DFT results

Formula & Case & Method & Remark & Distance from the attacked W to the leaving O [Å] & Distance from the attacked W to the molecule's O [Å] & Distance from the molecule's O to the transferred H [Å] & Distance from the leaving O to the transferred H [Å] \\
\hline
WO$_3$ glass & reaction W-O + H2O → W-OH + H-O of one molecule with one W-O bond, at one 1.84 Å bond picked for a low product, with the attacked W bonded to 4 O, and the leaving O to 2 W at an angle of 122° to the bond, with the molecule beside it, before it reacts & r2SCAN+rVV10 & a learned potential made the glass; other bonds change too; its cells are open ones, with large voids & 2.02 & 2.17 & 0.97 & 2.28 \\